We ran r²SCAN+rVV10 on amorphous hafnium silicon oxide (Si/(Hf+Si) = 0.28) (remark: a learned potential made the glass) and found that its mean Born charge of Hf is 4.84 e, its mean Born charge of O is -2.24 e and its mean Born charge of Si is 3.56 e. When amorphous B36N27H21Si16 at 2.786 g/cm³ is calculated with r²SCAN+rVV10 (remark: a learned potential made the glass; the glass is under strong stress), the pressure in the simulation cell is 13.3 GPa. We ran r²SCAN+rVV10 on amorphous Si30Sn27Ga23In20 oxide (remark: a learned potential made the glass) and found that its mean Born charge of Ga is 2.96 e, its mean Born charge of In is 3.29 e, its mean Born charge of O is -1.91 e, its mean Born charge of Si is 3.32 e and its mean Born charge of Sn is 3.92 e. We ran r²SCAN+rVV10 on a-Si-B-O-N (cation ratio Si:B = 82:18, N/(N+O) = 0.31) (remark: a learned potential made the glass) and found that its high-frequency dielectric constant is 2.64 and its static dielectric constant ε0 is 4.82. When a-Mo–W–B (41 at.% Mo, 19 at.% W and 40 at.% B) is calculated with r2SCAN (remark: a learned potential made the glass; not converged), the Seebeck coefficient at 300 K is -3.6 μV/K. We ran r²SCAN+rVV10 on a-As–Sb–S (29 at.% As, 33 at.% Sb and 38 at.% S) (remark: a learned potential made the glass) and found that its isochoric specific heat capacity from harmonic phonons at 100 K is 0.219 J/g·K, its isochoric specific heat capacity from harmonic phonons at 150 K is 0.268 J/g·K, its isochoric specific heat capacity from harmonic phonons at 200 K is 0.293 J/g·K, its isochoric specific heat capacity from harmonic phonons at 250 K is 0.307 J/g·K, its isochoric specific heat capacity from harmonic phonons at 300 K is 0.316 J/g·K and its isochoric specific heat capacity from harmonic phonons at 400 K is 0.324 J/g·K. When Co–Nb–Fe metallic glass (65 at.% Co, 20 at.% Nb and 15 at.% Fe) is calculated with r2SCAN (remark: a learned potential made the glass; some cells are partly ordered), the isochoric specific heat capacity from harmonic phonons at 100 K is 0.220 J/g·K, the isochoric specific heat capacity from harmonic phonons at 150 K is 0.291 J/g·K, the isochoric specific heat capacity from harmonic phonons at 200 K is 0.325 J/g·K, the isochoric specific heat capacity from harmonic phonons at 250 K is 0.344 J/g·K, the isochoric specific heat capacity from harmonic phonons at 300 K is 0.355 J/g·K and the isochoric specific heat capacity from harmonic phonons at 400 K is 0.367 J/g·K. When a-Hf0.52Nb0.31Ta0.17Ox is calculated with r²SCAN with HSE06's shift (remark: a learned potential made the glass), the calculated Tauc gap is 4.404 eV and the n(633 nm) is 2.098. When amorphous Hf50Zr36Mg14 oxide is calculated with r²SCAN with HSE06's shift (remark: a learned potential made the glass), the calculated Tauc gap is 5.363 eV and the n(633 nm) is 2.083. We ran r²SCAN+rVV10 on amorphous Ag21Te79 (remark: a learned potential made the glass) and found that its density (d) is 6.543 g cm⁻³, its Young's modulus is 28.023 GPa, its ⟨CN⟩ is 3.571, its average distance between bonded atoms is 2.878 Å and its energy of formation is 0.068 eV/atom. We ran r²SCAN+rVV10 on a-In–As–Se (17 at.% In, 29 at.% As and 54 at.% Se) (remark: a learned potential made the glass) and found that its mean Born charge of As is 1.30 e, its mean Born charge of In is 3.20 e and its mean Born charge of Se is -1.68 e. When amorphous silicon tellurium oxide (Si/(Si+Te) = 0.3) is calculated with r²SCAN+rVV10 (remark: a learned potential made the glass), the amorphous limit of thermal conductivity (Cahill–Pohl) at 300 K is 0.66 W/mK, the Cahill-Pohl minimum thermal conductivity at high temperature is 0.70 W/mK, the longitudinal elastic wave speed is 3.54 km/s and the transverse elastic wave velocity is 2.07 km/s.